[r2SCAN] Mn3InC (space group Pm-3m): bulk modulus B0 = 114 GPa
[r2SCAN] Ca3Pd7As4 (space group C2/m): density = 7.65 g/cc, signed distance to the hull of all other phases (positive above) = 2 meV atom⁻¹, crystal binding energy relative to isolated atoms = 4.14 eV/atom, DOS(EF) = 0.45 per eV per atom